optPBE-vdW gives the (100) surface plane of La$_{4}$SnSe$_{3}$ (lanthanum tin selenide) (I4/mmm) (15.4 Å thick) a density of states within about 0.2 eV of the Fermi level of 0.530 states/eV per atom.

r2SCAN+SOC predicts that the (100) surface plane of BaAg$_{3}$In intermetallic (I4mm) (7.5 Å thick) has a computed band gap of 0.00 eV.

DFT (r2SCAN) gives the (110) surface plane of MgSc$_{3}$Zn intermetallic (Cmcm) (9.1 Å thick) a surface energy of 1.28 J/m².

TM gives N on the C site (NC) (site 2 of 3) in HfTi$_{3}$Mo$_{4}$C$_{8}$ (hafnium titanium molybdenum carbide) (P$\bar{1}$) (1 in every 24 substituted) (remark: doubtful: it includes the strain energy of another functional's geometry) a substitution energy of -1.35 eV.

r2SCAN+rVV10 predicts that NaMgAsO$_{4}$ (I$\bar{4}$) has a computed widest gap near the Fermi level of 4.622 eV and a computed gap between filled and empty levels of 4.622 eV.

DFT (r2SCAN) predicts that NaAgGa$_{2}$Te$_{4}$ (sodium silver gallium telluride) (I$\bar{4}$) has an elastic Debye temperature of 147.2 K.

hybrid DFT (HSE06) gives SiN$_{2}$ (Pa$\bar{3}$) a computed smallest direct gap of 7.462 eV and a median energy of the optical transitions of 12.64 eV.

BLYP predicts that a neutral As vacancy in In2PAs (P3m1) (36-atom cell) has a computed widest gap near the Fermi level of 0.309 eV and a computed gap between filled and empty levels of 0.000 eV.

DFT (PBEsol) gives Ni$_{8}$Sn$_{2}$Sb (nickel tin antimonide) (Immm) (remark: without LO-TO splitting) a highest zone-center phonon frequency of 268 cm⁻¹.

hybrid DFT (HSE06) predicts that the (10$\bar{1}$0) surface plane of CsH (cesium hydride) (P6$_{3}$/mmc) (18.6 Å thick) has a computed smallest direct gap of 2.304 eV. As measured, CsH (Fm-3m) has a band gap of 4.4 eV (at zero pressure).

DFT (r2SCAN) gives Mg2RhNiSb2 (Ibam) a formation energy of -0.46 eV per atom.

hybrid DFT (HSE06) predicts that Si on the As site (SiAs) in BaTiAs$_{2}$O$_{8}$ (C2/m) (1 in every 8 substituted) has a computed widest gap near the Fermi level of 2.383 eV, a computed gap between filled and empty levels of 2.182 eV, a net spin moment of the cell of 1 μB and a largest spin moment on one atom of 0.710 μB.

hybrid DFT (HSE06) predicts that a neutral vacant Pd site (VPd) (next to 2 Si) in Pd$_{5}$Si (palladium silicide) (Cmcm) (Pd-rich limit, 36-atom supercell) (remark: doubtful: it includes the strain energy of another functional's geometry) has a formation energy of 1.97 eV.

hybrid DFT (HSE06) predicts that the (010) surface plane of alpha-Rb$_{2}$Te (5.5 Å thick) has an electron affinity of 0.91 eV. In experiments on Rb2Te (phase not stated), the electron affinity is 0.5 eV.

hybrid DFT (HSE06) gives the (11$\bar{2}$0) surface plane of Ru$_{2}$PtAg intermetallic (R3m) (6.8 Å thick) a density of states within about 0.2 eV of the Fermi level of 0.659 states/eV per atom.

DFT (PBEsol) predicts that Si on the P site (SiP) in In$_{5}$P$_{2}$As$_{3}$ (C2) (1 in every 6 substituted) has a computed gap between filled and empty levels of 0.000 eV.

DD-RSH-CAM gives As on the Po site (AsPo) (6-fold site) in RaPo$_{3}$ (P4/mbm) (1 in every 24 substituted) (remark: doubtful) a net spin moment of the cell of 1 μB.

TASK predicts that vanadium on the Zr site in ZrO$_{2}$ (zirconium oxide) (Pca2$_{1}$) (1 in every 16 substituted) has a net spin moment of the cell of 1 μB and a largest spin moment on one atom of 1.121 μB.

DFT (PBEsol) predicts that Si substituting for Ge (site 2 of 5) in Sn2Ge5 (P-1) (1 in 20) has a density of states within about 0.4 eV of the Fermi level of 0.089 states/eV per atom.

MACE-MPA-0 (machine-learned potential) gives a neutral vacant I site (VI) (6-fold site) in Ba$_{4}$BiI$_{5}$ (barium bismuth iodide) (Immm) (30-atom simulation cell, with respect to the elemental phases) a formation energy of 2.95 eV.

DFT (PBEsol) predicts that W substituting for Ti in Ti4N5 (I4/m) (1 in 16) has a substitution energy of 2.13 eV.

DFT (PBEsol) gives a neutral vacant Al site (VAl) (next to 9 Al and 3 Cu) in Cu$_{2}$Al$_{5}$ intermetallic (R$\bar{3}$m) (Al-rich limit, 49-atom supercell) a formation energy of 0.96 eV.

hybrid DFT (HSE06) predicts that PtNi$_{2}$B (platinum nickel boride) (Cmcm) has a density of states within about 0.2 eV of the Fermi level of 0.310 states/eV per atom.

SevenNet-l3i5 (machine-learned potential) gives Pt2NiCu3 (C2/m) a formation energy of -0.11 eV per atom.